DFT results

Calculations on the reaction O-[C4H12NSi]* + HfCpCl3 → O-Hf(C5H5)Cl2* + [C4H12NSi]Cl (HfCpCl3 = trichloro(cyclopentadienyl)hafnium) at a full inhibitor layer of bis(dimethylamino)dimethylsilane (bound by SiMe2(NMe2)2 + H* → SiC4H12N* + C2H7N; 2.1 per nm²), less one molecule per cell, on amorphous SiO2 surface with an OH density of 4.1 nm⁻² (surface cell area 1.45 nm²) with HSE06-D3(BJ)//r²SCAN+rVV10 (remark: not checked against measurements; one patch of a glass that a learned potential made; the reference layer relaxed to a lower form; the slab has a lower form) yield a transition-state energy referenced to the reactants at infinite separation of 1.05 eV, an activation barrier from the adsorbed state of 1.90 eV, a reaction energy from the separated reactants to the adsorbed products of -0.03 eV and a net reaction energy with reactants and products at infinite separation of 0.20 eV.

With r²SCAN+rVV10, we obtain for the reaction Hf(NEtMe)4 → C12H31HfN4* + H* (by C-H scission; Hf(NEtMe)4 = tetrakis(ethylmethylamido)hafnium) at a full inhibitor layer of butanethiol (bound by BuSH → C4H9S* + ½ H2; 5.7 per nm²) on pristine Ru(0001) (surface cell area 1.57 nm²) (remark: not checked against measurements; from a constrained structure, not a true saddle) a transition-state energy referenced to the reactants at infinite separation of 5.18 eV, an activation barrier from the adsorbed state of 5.86 eV and an inhibitor-induced shift in transition-state energy (inhibited minus uninhibited surface, each at its best site) of 8.64 eV.

Calculations on the reaction Si-N + CH3OH → Si-OCH3 + H-N of one molecule with one Si-N bond in a-SiN:H with 20 at.% H (Si44N62H26 model) (N bound to 3 Si is displaced from Si with 1 H and 3 N ligands, at a single representative 1.74 Å bond forming Si–N–Si angles of 111° and 126°) with PBE0-D3(BJ) on r²SCAN+rVV10 geometries (remark: barely checked against measurements; the glass is a bond-switching model; probably about 0.2 eV too low, to judge by coupled cluster on molecules; the attacked bond doesn't fully break) yield an energy of the activated complex relative to the free gas and the bare glass of 2.37 eV and a reaction barrier measured from the molecule's most stable state beside the bond of 1.16 eV.

Calculations on the reaction O-H* + Ru(tmm)(CO)3 → O-Ru(CO)3(tmm·H)* (Ru(tmm)(CO)3 = tricarbonyl(trimethylenemethane)ruthenium) at a full inhibitor layer of bis(dimethylamino)dimethylsilane (bound by SiMe2(NMe2)2 + H* → SiC4H12N* + C2H7N; 1.8 per nm²) on amorphous Al2O3 surface with an OH density of 7.2 nm⁻² (surface cell area 1.11 nm²) with HSE06-D3(BJ)//r²SCAN+rVV10 (remark: not checked against measurements; an unconfirmed saddle; one patch of a glass that a learned potential made; the slab has a lower form) yield a transition-state energy referenced to the reactants at infinite separation of 1.16 eV, an activation barrier from the adsorbed state of 1.73 eV and an inhibitor-induced shift in transition-state energy (inhibited minus uninhibited surface, each at its best site) of 0.50 eV.

With r²SCAN on r²SCAN+rVV10 geometries, we obtain for the reaction Si-Si + H2O → Si-OH + H-Si of one molecule with one Si-Si bond in a-Si:H with 10 at.% H (H12Si108 model) (at one 2.43 Å bond picked for a low transition state and for a low product, with the attacked Si bonded to 4 Si, and the leaving Si to 4 Si at angles of 62°, 91° and 119° to the bond) (remark: barely checked against measurements; a learned potential made the glass; some cells of the glass have a lower form; probably about 0.2 eV too low, to judge by coupled cluster on molecules; the highest of 2 saddles) an energy of the activated complex relative to the free gas and the bare glass of 0.88 eV.

Calculations on the reaction Si-CH3 + H2O → Si-OH + CH4 of one molecule with one Si-CH3 bond in Si36N22C28H54 model of a-SiCN:H at 39 at% H (for one representative 1.86 Å Si–C bond, attacked Si coordinated by 2 N and 2 C, leaving C by 3 H and 1 Si, at 110°, 110° and 113° to the breaking bond) with PBE0-D3(BJ) on r²SCAN+rVV10 geometries (remark: barely checked against measurements; the glass is a bond-switching model; probably about 0.2 eV too low, to judge by coupled cluster on molecules) yield an energy of the activated complex relative to the free gas and the bare glass of 1.84 eV and a reaction barrier measured from the molecule's most stable state beside the bond of 2.31 eV.

With RPBE//r²SCAN+rVV10, we obtain for the ligand transfer F* + Al(CH3)3 → CH3* + AlF(CH3)2, which hands CH3 to a top Ga atom (originally bonded to 3 F and 2 O) on fluorinated β-Ga2O3(010), with 11.6 F per nm² (1.37 nm² cell) (remark: r2SCAN+rVV10 missed its lab check on barriers; the saddle may be that of another motion; the surface is metastable, as it has a lower form) an energy of the TS referenced to the separated reactants of -1.05 eV, a barrier for the reverse step, starting from the adsorbed products of 0.43 eV and a maximum energy climb along the path through desorption, from any state to a later one of 0.27 eV.

With rev-vdW-DF2//r²SCAN+rVV10, we obtain for the reaction O-H* + HfCp(NMe2)3 → O-Hf(C5H5)(NMe2)2* + HNMe2 (HfCp(NMe2)3 = (cyclopentadienyl)tris(dimethylamido)hafnium) at a full inhibitor layer of methanesulfonic acid (bound by MeSO3H + OH* → CH3SO3* + H2O; 4.2 per nm²), less one molecule per cell, on amorphous HfO2 surface with an OH density of 6.7 nm⁻² (surface cell area 1.19 nm²) (remark: not checked against measurements; a spectator ligand has slipped on or left its metal; an unconfirmed saddle; one patch of a glass that a learned potential made; the reference layer relaxed to a lower form) a transition-state energy referenced to the reactants at infinite separation of 0.83 eV, an activation barrier from the adsorbed state of 1.57 eV and an inhibitor-induced shift in transition-state energy (inhibited minus uninhibited surface, each at its best site) of 2.23 eV.

Calculations on the reaction Ru(tmm)(CO)3 → Ru(tmm)(CO)2* + CO (Ru(tmm)(CO)3 = tricarbonyl(trimethylenemethane)ruthenium) at a full inhibitor layer of (dimethylamino)trimethylsilane (bound by SiMe3(NMe2) + H* → SiC3H9* + C2H7N; 2.5 per nm²), less one molecule per cell, on amorphous Si2N2O substrate exposing 1.7 NH2, 3.4 OH and 3.4 NH sites per square nanometer (surface cell area 1.18 nm²) with rev-vdW-DF2//r²SCAN+rVV10 (remark: not checked against measurements; its edge-sharing tetrahedra may be unusually reactive; one patch of a glass that a learned potential made; the slab has a lower form) yield a transition-state energy referenced to the reactants at infinite separation of 1.41 eV, an activation barrier from the adsorbed state of 1.90 eV, an inhibitor-induced shift in transition-state energy (inhibited minus uninhibited surface, each at its best site) of 0.37 eV, a reaction energy from the separated reactants to the adsorbed products of 0.94 eV and a net reaction energy with reactants and products at infinite separation of 1.18 eV.

With rev-vdW-DF2 on r²SCAN+rVV10 geometries, we obtain for the reaction Hf-O + HCl → Hf-Cl + H-O of one molecule with one Hf-O bond in amorphous HfSiO4 (mean over 2 typical bonds) (remark: barely checked against measurements; a learned potential made the glass; probably about 0.2 eV too low, to judge by coupled cluster on molecules; the search is unsure in glasses with a metal; many such bonds gave no path; the molecule may have easier ways to react; at some sites the attacked bond doesn't fully break) an energy of the activated complex relative to the free gas and the bare glass of 0.86 eV.

Calculations on the reaction [C2H3O2]* + Hf(NMe2)4 → NMe2* + [C2H3O2]Hf(NMe2)3* (Hf(NMe2)4 = tetrakis(dimethylamido)hafnium) at a full inhibitor layer of acetic acid (bound by AcOH → C2H3O2* + ½ H2; 5.6 per nm²) on bare TiN(100) slab (surface cell area 1.78 nm²) with rev-vdW-DF2//r²SCAN+rVV10 (remark: not checked against measurements; from a constrained structure, not a true saddle) yield a transition-state energy referenced to the reactants at infinite separation of 3.15 eV.

With r²SCAN+rVV10, we obtain for the reaction N-H* + MoO2Cl2 → N-MoO2Cl* + HCl at a full inhibitor layer of butanoic acid (bound by nPrCOOH + NH2* → C4H7O2* + NH3; 4.3 per nm²), less one molecule per cell, on amorphous Si3N4 with 4.3 NH2 and 4.3 NH per nm² (1.16 nm² cell) (remark: not checked against measurements; its edge-sharing tetrahedra may be unusually reactive; one patch of a glass that a learned potential made; the slab has a lower form) a transition-state energy referenced to the reactants at infinite separation of 0.54 eV, an activation barrier from the adsorbed state of 1.40 eV, a reaction energy from the separated reactants to the adsorbed products of 0.27 eV and a net reaction energy with reactants and products at infinite separation of 0.51 eV.

With rev-vdW-DF2//r²SCAN+rVV10, we obtain for the reaction [C6H13S]* + Hf(NMe2)4 → NMe2* + [C6H13S]Hf(NMe2)3 (Hf(NMe2)4 = tetrakis(dimethylamido)hafnium) at a full inhibitor layer of hexanethiol (bound by HexSH → C6H13S* + ½ H2; 6.1 per nm²), less one molecule per cell, on bare Cu(111) (1.48 nm² cell) (remark: not checked against measurements; from a constrained structure, not a true saddle) a transition-state energy referenced to the reactants at infinite separation of 5.47 eV and an activation barrier from the adsorbed state of 5.98 eV.

With optB88-vdW//r²SCAN+rVV10, we obtain for the reaction Ta(NMe2)5 → Ta(NMe2)4* + NMe2* (Ta(NMe2)5 = pentakis(dimethylamido)tantalum) at a full inhibitor layer of bis(dimethylamino)dimethylsilane (bound by SiMe2(NMe2)2 → SiC4H12N* + C2H6N*; 1.3 per nm²), less one molecule per cell, on bare W(110) (1.48 nm² cell) (remark: not checked against measurements) a transition-state energy referenced to the reactants at infinite separation of -0.05 eV, an inhibitor-induced shift in transition-state energy (inhibited minus uninhibited surface, each at its best site) of 1.90 eV and a reaction energy from the separated reactants to the adsorbed products of -1.72 eV.

Calculations on the reaction [C4H9S]* + Ru(EtCp)2 → EtCp* + [C4H9S]Ru(EtCp) (Ru(EtCp)2 = bis(ethylcyclopentadienyl)ruthenium) at a full inhibitor layer of butanethiol (bound by BuSH → C4H9S* + ½ H2; 6.1 per nm²) on bare Co(0001) (1.47 nm² cell) with optB88-vdW//r²SCAN+rVV10 (remark: not checked against measurements; a structure isn't fully relaxed; a surface atom is drawn up, over an unknown barrier; an inhibitor lifts off the surface, over an unknown barrier; from a constrained structure, not a true saddle) yield a transition-state energy referenced to the reactants at infinite separation of 6.22 eV and an activation barrier from the adsorbed state of 6.91 eV.

Calculations on the reaction [C5H7O2]* + Ru(tmm)(CO)3 → [C5H7O2]Ru(tmm)(CO)2* + CO (Ru(tmm)(CO)3 = tricarbonyl(trimethylenemethane)ruthenium) at a full inhibitor layer of acetylacetone (enol) (bound by Hacac → C5H7O2* + ½ H2; 2.4 per nm²) on pristine Pt(111) (surface cell area 1.67 nm²) with r²SCAN+rVV10 (remark: not checked against measurements; an unconfirmed saddle) yield a transition-state energy referenced to the reactants at infinite separation of 1.17 eV and an activation barrier from the adsorbed state of 1.85 eV.

With optB88-vdW//r²SCAN+rVV10, we obtain for the reaction Hf(NMe2)4 → C8H23HfN4* + H* (by C-H scission; Hf(NMe2)4 = tetrakis(dimethylamido)hafnium) at a full inhibitor layer of butanethiol (bound by BuSH → C4H9S* + ½ H2; 5.9 per nm²), less one molecule per cell, on pristine Mo(110) (surface cell area 1.54 nm²) (remark: not checked against measurements; a higher saddle may lie on the way; an unconfirmed saddle) a transition-state energy referenced to the reactants at infinite separation of 1.76 eV, an activation barrier from the adsorbed state of 2.56 eV and an inhibitor-induced shift in transition-state energy (inhibited minus uninhibited surface, each at its best site) of 4.53 eV.

With r²SCAN+rVV10, we obtain for the reaction P-O + HF → P-F + H-O of one molecule with one P-O bond in Si28B6P4O75 glass (a borophosphosilicate with Si, B and P in the atomic proportions 14:3:2) (at one 1.57 Å bond picked for a low transition state and for a low product, with the attacked P bonded to 4 O, and the leaving O to 1 P and 1 Si at an angle of 151° to the bond) (remark: barely checked against measurements; the glass is a bond-switching model; other bonds change too; probably about 0.2 eV too low, to judge by coupled cluster on molecules; the highest of 2 saddles; the H passes by way of another atom; a higher saddle may lie on the way) an energy of the activated complex relative to the free gas and the bare glass of 0.31 eV and a reaction barrier measured from the molecule's most stable state beside the bond of 1.01 eV.

Calculations on the reaction Si-O + NH3 → Si-NH2 + H-O of one molecule with one Si-O bond in amorphous silicon oxycarbide with 9% C and no H (modelled as Si42C10O64) (at one 1.61 Å bond picked as typical, with the attacked Si bonded to 4 O, and the leaving O to 2 Si at an angle of 122° to the bond) with PBE0-D3(BJ) on r²SCAN+rVV10 geometries (remark: barely checked against measurements; the glass is a bond-switching model; probably about 0.2 eV too low, to judge by coupled cluster on molecules) yield an energy of the activated complex relative to the free gas and the bare glass of 1.49 eV and a reaction barrier measured from the molecule's most stable state beside the bond of 1.94 eV.

With r²SCAN on r²SCAN+rVV10 geometries, we obtain for the reaction Si-H + HF → Si-F + H2 of one molecule with one Si-H bond in Si46N32C26H28 model of a-SiCN:H at 21 at% H (at one 1.49 Å bond picked as typical, with the attacked Si bonded to H at 1.49, N at 1.87, C at 1.88 and C at 1.98 Å, and the leaving H to 1 Si) (remark: barely checked against measurements; the glass is a bond-switching model; this glass's gap and easiest reactions may be those of defects; probably about 0.2 eV too low, to judge by coupled cluster on molecules) an energy of the activated complex relative to the free gas and the bare glass of 1.23 eV and a reaction barrier measured from the molecule's most stable state beside the bond of 1.59 eV.

With PBE0-D3(BJ) on r²SCAN+rVV10 geometries, we obtain for the reaction Si-OH + HF → Si-F + H2O of one molecule with one Si-OH bond in amorphous SiO2 containing one OH for every six silicon atoms (simulated as Si36O75H6) (at one 1.62 Å bond in a linkage with Si–O–H angle 118°, chosen for a low saddle-point energy, nearest neighbours 4 O for the attacked Si and 1 H plus 1 Si for the leaving O) (remark: barely checked against measurements; the glass is a bond-switching model; probably about 0.2 eV too low, to judge by coupled cluster on molecules; the highest of 2 saddles) an energy of the activated complex relative to the free gas and the bare glass of 0.47 eV and a reaction barrier measured from the molecule's most stable state beside the bond of 0.97 eV.

With HSE06-D3(BJ)//r²SCAN+rVV10, we obtain for the reaction O-H* + InCp → O-In* + CpH (first ligand exchange) on hydroxylated bixbyite In2O3(111), with 3.4 bridging OH per nm² (1.78 nm² cell) (remark: r2SCAN+rVV10 missed its lab check on barriers; a higher saddle may lie on the way; a lower path may exist) an apparent barrier referenced to separated reactants of 0.03 eV and a ΔE‡_rev (adsorbed products) of 0.86 eV.

Calculations on the reaction Si-H* + Hf(NMe2)4 → Si-Hf(NMe2)3* + HNMe2 (Hf(NMe2)4 = tetrakis(dimethylamido)hafnium) at a full inhibitor layer of butylphosphonic acid (bound by BuPO3H2 + H* → PC4H10O3* + H2; 5.1 per nm²) on H-passivated Si(100)-2×1 with each dimer atom bonded to one H (surface cell area 1.18 nm²) with optB88-vdW//r²SCAN+rVV10 (remark: not checked against measurements; a surface atom is drawn up, over an unknown barrier; from a constrained structure, not a true saddle; its electronic state is in doubt; other bonds change too) yield a transition-state energy referenced to the reactants at infinite separation of 5.30 eV and an activation barrier from the adsorbed state of 6.28 eV.

With HSE06-D3(BJ)//r²SCAN+rVV10, we obtain for the reaction [C5H13O2Si]* + Ru(tmm)(CO)3 → [C5H13O2Si]Ru(tmm)(CO)2* + CO (Ru(tmm)(CO)3 = tricarbonyl(trimethylenemethane)ruthenium) at a full inhibitor layer of trimethoxy(propyl)silane (bound by Si(nPr)(OMe)3 + H* → SiC5H13O2* + CH4O; 2.0 per nm²) on OH-terminated a-WO3 (4.1 OH/nm²) as a model for tungsten native oxide (surface cell area 1.46 nm²) (remark: not checked against measurements; an unconfirmed saddle; one patch of a glass that a learned potential made) a transition-state energy referenced to the reactants at infinite separation of 1.49 eV and an activation barrier from the adsorbed state of 2.07 eV.

With HSE06-D3(BJ)//r²SCAN+rVV10, we obtain for the reaction Hf(NEtMe)4 → Hf(NEtMe)3* + NEtMe* (with further changes of bonds; Hf(NEtMe)4 = tetrakis(ethylmethylamido)hafnium) on wurtzite CoO(0001) with 5.7 bridging OH per nm² (a model of cobalt's native oxide) (1.40 nm² cell) (remark: r2SCAN+rVV10 missed its lab check on barriers; a higher saddle may lie on the way) a transition-state energy referenced to the reactants at infinite separation of -1.35 eV.

With r²SCAN+rVV10, we obtain for the reaction HfCl4 → HfCl3* + Cl* at a full inhibitor layer of ethanol (bound by EtOH → C2H5O* + H*; 5.1 per nm²), less one molecule per cell, on clean C54-TiSi2(001) surface (surface cell area 1.57 nm²) (remark: not checked against measurements; from a constrained structure, not a true saddle; the inhibitors move aside, over an unknown barrier; the slab has a lower form) a transition-state energy referenced to the reactants at infinite separation of -1.08 eV and an inhibitor-induced shift in transition-state energy (inhibited minus uninhibited surface, each at its best site) of 2.32 eV.